Relaxed structures from a DFT study of these cases:
- a 2-atom Mn cluster on TiN(111), with a full layer of F in the places of the next N
- a single Mn adatom on TiN(111), with a full layer of F in the places of the next N
- a 3-atom Mn cluster on TiN(111), with a full layer of F in the places of the next N
- a 4-atom Mn cluster on TiN(111), with a full layer of F in the places of the next N
- a 5-atom Mn cluster on TiN(111), with a full layer of F in the places of the next N
- a 6-atom Mn cluster on TiN(111), with a full layer of F in the places of the next N

They can include metastable forms and reference structures, such as a clean host or a free molecule. Learned potentials proposed many of the starting structures, and made any amorphous part.

A slab (F12Mn6N36O12Ti48, net moment 1 μB), relaxed in PBEsol with the first 48 atoms held:
114
Lattice="10.3475 0 0 -5.1737 8.9612 0 0 0 27.9" pbc="T T F"
O 1.725 0 2
O 6.898 0 2
O -0.862 1.494 2
O 4.311 1.494 2
O 1.725 2.987 2
O 6.898 2.987 2
O -0.862 4.481 2
O 4.311 4.481 2
O -3.449 5.974 2
O 1.725 5.974 2
O -0.862 7.468 2
O 4.311 7.468 2
Ti 3.449 0 2.95
Ti 8.623 0 2.95
Ti 0.862 1.494 2.95
Ti 6.036 1.494 2.95
Ti -1.725 2.987 2.95
Ti 3.449 2.987 2.95
Ti 0.862 4.481 2.95
Ti 6.036 4.481 2.95
Ti -1.725 5.974 2.95
Ti 3.449 5.974 2.95
Ti -4.312 7.468 2.95
Ti 0.862 7.468 2.95
N 0 0 4.17
N 5.174 0 4.17
N 2.587 1.494 4.17
N 7.761 1.494 4.17
N 0 2.987 4.17
N 5.174 2.987 4.17
N -2.587 4.481 4.17
N 2.587 4.481 4.17
N 0 5.974 4.17
N 5.174 5.974 4.17
N -2.587 7.468 4.17
N 2.587 7.468 4.17
Ti 1.725 0 5.389
Ti 6.898 0 5.389
Ti -0.862 1.494 5.389
Ti 4.311 1.494 5.389
Ti 1.725 2.987 5.389
Ti 6.898 2.987 5.389
Ti -0.862 4.481 5.389
Ti 4.311 4.481 5.389
Ti -3.449 5.974 5.389
Ti 1.725 5.974 5.389
Ti -0.862 7.468 5.389
Ti 4.311 7.468 5.389
N 3.449 0 6.609
N 0.861 1.491 6.612
N 6.035 1.496 6.613
N -1.724 2.988 6.609
N 3.447 2.989 6.614
N 0.866 4.48 6.614
N 6.035 4.484 6.613
N -1.722 5.974 6.612
N 3.449 5.975 6.616
N 0.866 7.469 6.614
N 6.035 7.464 6.614
N 3.446 8.958 6.614
Ti 5.172 0.002 7.844
Ti 2.585 1.492 7.844
Ti 7.76 1.496 7.844
Ti -0.001 2.983 7.845
Ti 5.169 2.996 7.849
Ti -2.584 4.482 7.844
Ti 0.009 5.975 7.849
Ti -2.583 7.467 7.845
Ti 5.168 8.954 7.849
Ti 2.59 4.485 7.855
Ti 5.168 5.974 7.855
Ti 2.589 7.463 7.856
N 1.728 0.004 9.042
N -0.86 1.499 9.033
N 4.312 1.489 9.041
N 6.902 2.985 9.04
N -0.867 4.48 9.042
N -0.868 7.469 9.034
N 1.726 2.988 9.062
N 4.308 4.487 9.069
N 1.734 5.976 9.079
N 6.896 5.973 9.062
N 4.306 7.46 9.079
N 1.726 8.958 9.062
Ti 8.641 0.038 10.114
Ti 0.854 1.488 10.123
Ti 6.033 1.499 10.121
Ti -1.723 2.982 10.122
Ti 3.466 2.96 10.115
Ti 0.828 4.478 10.116
Ti 6.051 4.452 10.115
Ti -1.716 5.979 10.123
Ti 3.453 5.967 10.134
Ti -4.291 7.496 10.116
Ti 0.82 7.471 10.114
Ti -1.722 8.956 10.122
F 0 0.001 11.401
F 5.173 0.003 11.391
F 2.587 1.492 11.382
F 7.759 1.495 11.391
F -0.001 2.987 11.389
F 5.176 2.983 11.401
F -2.585 4.479 11.382
F -0.001 5.974 11.401
F -2.586 7.469 11.39
F 2.53 4.374 11.516
F 5.294 5.97 11.515
F 2.519 7.585 11.51
Mn 2.788 4.689 13.532
Mn 4.881 5.917 13.528
Mn 2.689 7.316 13.548
Mn 4.219 4.661 15.345
Mn 1.985 5.915 15.312
Mn 4.245 7.213 15.322
